Calculated properties

DFT (PBEsol) gives MoW2Si6 [#21] (under biaxial strain of +0.75% in the (001) plane) (remark: without LO-TO splitting) a highest Γ-point phonon frequency of 421 cm-1.